amorphous InGaZnO4 (cooled at 3 K/ps), O atom (bonded to 3 Ga; 3.00 Å from the defect) at an O vacancy holding one H (charge +1; as H on metal; the missing O was bonded to 2 In, 1 Ga and 1 Zn; nearest metals In at 2.1 Å, Zn at 2.2 Å, Ga at 2.2 Å, In at 2.8 Å and Ga at 3.3 Å) | HSE06 on r2SCAN geometries (remark: such values missed their lab check; a learned potential made the glass; includes a lasting rearrangement of the glass) | quadrupole coupling C_Q of ¹⁷O 3.62 MHz